DFT results

Crystal  Space group  Method  Calculated SOC-corrected band gap [eV]  ρ_calc [g/cm^3]  Decomposition energy ΔEd (compound minus competing phases) [meV atom⁻¹]
Zn₁₆Si₁₆As₁₆P₁₅N  C2, No. 5  r2SCANh  1.85  4.17  40